Simulation summary

formula	symmetry	case	functional	remark	substitution energy E_sub [eV]
ordered In₀.₇₅Ga₀.₂₅Te	I4̄2m	Fe replacing Ga (FeGa), substituted fraction x = 1/4	r2SCAN meta-GGA	-	1.15
Hf₂ZrS₂Se₄	-	Nb replacing Hf (NbHf) (next to 1 S and 5 Se) in a sheet, substituted fraction x = 1/6	GGA-PBE	-	1.96
ScAl2N3	P63mc	Hg substituting for Sc, 1 in 6	MACE-MPA-0 (machine-learned potential)	-	6.12
niobium silicide (NbSi₂)	P3₁12	vanadium replacing Nb, substituted fraction x = 1/9	GGA-PBE	-	0.45
ZrGe₃Si₂N₈	Imm2	Ga replacing Ge (GaGe) (6-fold site), substituted fraction x = 1/6	PET-OMat-S (machine-learned potential)	-	0.69
Al₂NP	R3m	Si replacing Al (SiAl) (4-fold site), substituted fraction x = 1/26	GGA-PBE	doubtful	0.19
NbSiAs	P4/nmm	Bi substituting for As, 1 in 8	SCAN	doubtful: it includes the strain energy of another functional's geometry	1.74
Pt5InAs	P4/mmm	Hg substituting for In, 1 in 4	GGA-PBE	-	1.58
Mg₂Cd₄S₅Se	P3m1	Ag replacing Mg (AgMg) (next to 1 S and 3 Se), substituted fraction x = 1/6	DFT-LDA	doubtful: it includes the strain energy of another functional's geometry	3.75
hafnium niobium sulfide (HfNbS₄)	P3̄m1	Sc replacing Hf (ScHf), substituted fraction x = 1/4	r2SCAN+D3(BJ)	-	0.44
HfZrGe₂O₈	I4̄	Ga replacing Ge (GaGe) (site 1 of 2), substituted fraction x = 1/4	PET-OMat-S (machine-learned potential)	-	1.42
β-Si₃N₄	-	S replacing N (SN) (site 2 of 2), substituted fraction x = 1/24	LAK	doubtful: it includes the strain energy of another functional's geometry	6.55
half-Heusler TaRuSb	-	Mn replacing Ru (MnRu), substituted fraction x = 1/8	GGA-PBEsol	doubtful: it includes the strain energy of another functional's geometry	0.94
hafnium niobium carbide (HfNbC₂)	P4/mmm	Zr replacing Hf (ZrHf), substituted fraction x = 1/8	DFT-LDA	doubtful: it includes the strain energy of another functional's geometry	0.28
ordered Sn₁.₅Ge₁.₅N₄	R3	S replacing N (SN) (next to 3 Sn), substituted fraction x = 1/16	SevenNet-0 (machine-learned potential)	-	0.80
ordered Ge₁.₅Si₁.₅N₄	Pm	Ce replacing Si (CeSi) (site 2 of 3), substituted fraction x = 1/6	r2SCAN meta-GGA	doubtful: it includes the strain energy of another functional's geometry	2.34
Ti₃NbCN₃	R3m	Bi replacing Ti (BiTi) (site 1 of 3), substituted fraction x = 1/12	r2SCAN meta-GGA	doubtful: it includes the strain energy of another functional's geometry	9.16
TiSn₂SSe₅	Cm	Sb replacing Sn (SbSn) (next to 1 S and 5 Se), substituted fraction x = 1/6	MACE-MPA-0 (machine-learned potential)	doubtful: it includes the strain energy of another functional's geometry	0.52
ordered W₀.₅Mo₀.₅Si₂	Fddd	vanadium replacing Mo, substituted fraction x = 1/4	SevenNet-l3i5 (machine-learned potential)	-	0.30
Mg3ZnO4	P2/m	Ga substituting for Zn, 1 in 4	GGA-PBEsol	doubtful: it includes the strain energy of another functional's geometry	1.24
magnesium oxide (MgO)	I4/mmm	F replacing O (FO), 1-in-16 doping, with -1.2% equibiaxial strain parallel to (001)	SevenNet-l3i5 (machine-learned potential)	-	1.82
Li₅GaN₂Te	P4/mmm	As replacing Te (AsTe), substituted fraction x = 1/4	GGA-PBE	doubtful: it includes the strain energy of another functional's geometry	1.07
AgCl	R-3m	S substituting for Cl, under +2.4% of biaxial strain in the (111) plane, 1 in 16	r2SCAN meta-GGA	doubtful: it includes the strain energy of another functional's geometry	1.65
hafnium zirconium titanium selenide (HfZrTiSe₆)	P3m1	Nb replacing Hf (NbHf), substituted fraction x = 1/4	optB88-vdW	doubtful: it includes the strain energy of another functional's geometry	2.09
titanium tin selenide (TiSn₃Se₈)	P3̄m1	Sb replacing Sn (SbSn) (site 2 of 2), substituted fraction x = 1/9	GGA-PBE	doubtful: it includes the strain energy of another functional's geometry	0.64
InGaPAs	R3m	Cd substituting for Ga, 1 in 7	PW91	doubtful: it includes the strain energy of another functional's geometry	0.64
yttrium aluminum tin silicide (Y₂Al₃SnSi)	Cm	As replacing Sn (AsSn), substituted fraction x = 1/4	r2SCAN meta-GGA	-	-1.07
copper zinc tin sulfide (Cu₂ZnSnS₄)	I4̄	Al replacing Sn (AlSn), substituted fraction x = 1/4	GGA-PBEsol	doubtful: it includes the strain energy of another functional's geometry	-1.47
Li-In compound Li₅In₄	P3̄m1	Al replacing In (AlIn) (next to 3 In and 11 Li), substituted fraction x = 1/16	vdW-DF	doubtful: it includes the strain energy of another functional's geometry	0.13
HfZr2CN2	P-3m1	B substituting for C, 1 in 4	GGA-PBEsol	-	0.95
gallium aluminum arsenide (Ga₂AlAs₃)	Imm2	Te replacing As (TeAs) (next to 1 Al and 3 Ga), 1-in-15 doping, with +0.75% equibiaxial strain parallel to (001)	DFT-LDA	doubtful: it includes the strain energy of another functional's geometry	0.93
calcium cobalt oxide (CaCo₂O₄)	Cmcm	H replacing O (HO) (next to 4 Co), substituted fraction x = 1/24	r2SCAN meta-GGA	doubtful: it includes the strain energy of another functional's geometry	3.52